## orthorhombic Mg3HgS4 [Cmmm, #65], substitutional nitrogen on the sulfur site (next to 2 Hg and 4 Mg), 1 in 16
DFT (PBEsol) results
substitution energy: 3.12 eV

## LaIn2Sn [P4/mmm], Sr substituting for La, 1 in 8
r2SCAN+SOC results
substitution energy: 0.86 eV

## trigonal MoSTe [P3m1, #156], substitutional selenium on the sulfur site (site 1 of 3), 1 in 12
HSE06+D3(BJ) results
substitution energy: 0.34 eV

## triclinic ZnAl2Se3Te [P1, #1], substitutional copper on the zinc site, 1 in 5
DFT (r2SCAN) results
substitution energy: 1.63 eV

## NbSe2 [P63/mmc], Ru substituting for Nb (site 2 of 2), 1 in 16
HSE06+D3(BJ) results
remark: doubtful: the cells may differ in a second way, such as a distortion that only some of them made, so their differences needn't come from the stated change
substitution energy: 0.57 eV

## tetragonal TiNbCo5Al [P4/mmm, #123], substitutional zirconium on the titanium site, 1 in 4
MACE-MPA-0 (machine-learned potential) results
substitution energy: 0.96 eV

## rhombohedral Ni4ZnO8 [R-3m, #166], substitutional cobalt on the nickel site (site 1 of 2), 1 in 8
r2SCAN+rVV10 results
remark: not the ground state; doubtful
substitution energy: 0.07 eV

## hexagonal W2MoN3 [P-6m2, #187], substitutional boron on the nitrogen site (next to 6 W), 1 in 12
MS2 results
remark: doubtful: it includes the strain energy of another functional's geometry
substitution energy: -1.38 eV

## cubic La2IrPd [Fm-3m, #225], substitutional iron on the iridium site, 1 in 8
DFT (PBEsol) results
substitution energy: 2.05 eV

## tetragonal TiMnCu4Ga2 [P4/mmm, #123], substitutional tantalum on the titanium site, 1 in 4
PET-OMat-S (machine-learned potential) results
substitution energy: 1.09 eV

## C40 tantalum disilicide, substitutional rhenium on the tantalum site, 1 in 18
r2SCAN+SOC results
remark: doubtful: it includes the strain energy of another functional's geometry
substitution energy: 0.89 eV

## orthorhombic La3ScO6 [Cmc21, #36], substitutional nitrogen on the oxygen site (site 1 of 4), 1 in 24
MACE-MPA-0 (machine-learned potential) results
substitution energy: 4.97 eV

## monoclinic lutetium orthosilicate [P21/c, #14], substitutional sodium on the lutetium site (site 2 of 2), 1 in 8
r2SCAN+D3(BJ) results
substitution energy: 9.48 eV

## tetragonal RhPt6Au [P4/mmm, #123], substitutional zinc on the gold site, 1 in 4
DFT (PBEsol) results
substitution energy: -1.51 eV

## monoclinic Mg2Zn2SeTe3 [Pm, #6], substitutional chlorine on the selenium site, 1 in 4
DFT (r2SCAN) results
substitution energy: 0.67 eV

## tetragonal Fe5Si [P4/mmm, #123], substitutional arsenic on the silicon site, 1 in 4
PET-OMat-S (machine-learned potential) results
substitution energy: 1.22 eV

## rhombohedral MnZnTi2O6 [R3, #146], substitutional aluminum on the zinc site, 1 in 4
DFT (PBEsol) results
substitution energy: -2.28 eV

## orthorhombic VCoNi3Si7 [Amm2, #38], substitutional arsenic on the silicon site (site 3 of 5), 1 in 14
PET-OMat-S (machine-learned potential) results
substitution energy: 0.75 eV

## Ca2Cu4SiGe [P-3m1], Li substituting for Cu (next to 3 Cu and 3 Si), 1 in 16
DFT (PBEsol) results
substitution energy: 0.07 eV

## triclinic BiSbSe2Te [P-1, #2], substitutional iodine on the selenium site (next to 2 Bi and 1 Sb), 1 in 12
DFT (LDA) results
remark: doubtful: it includes the strain energy of another functional's geometry
substitution energy: -0.01 eV

## monoclinic Ba3Zn2P4 [C2/m, #12], substitutional silver on the zinc site, 1 in 8
PET-OMat-S (machine-learned potential) results
substitution energy: 0.53 eV

## RuB [P-6m2], Mo substituting for Ru, 1 in 18
DFT (r2SCAN) results
substitution energy: 0.83 eV

## C15 NbCr2, substitutional iron on the chromium site, 1 in 16
DFT (PBEsol) results
substitution energy: -0.09 eV

## tetragonal Ti2Ag [I4/mmm, #139], substitutional aluminum on the titanium site, 1 in 18
DFT (r2SCAN) results
substitution energy: -0.56 eV